DFT results

Task: estimate the DFT (r2SCAN) result for Hf6P2N in C2/m.
Answer: volume 17.0 Å³/atom

Task: estimate the DFT (r2SCAN) result for LiCa2Mg in Pm-3m.
Answer: net magnetization 0.00 μ_B/atom

Task: estimate the DFT (r2SCAN) result for Nb(BF4)F4 in Fmm2.
Answer: calculated smallest direct gap 5.60 eV

Task: estimate the DD-r²SCANH with spin-orbit coupling result for M'-lutetium orthotantalate in P2/c.
Answer: calculated bandgap energy 6.64 eV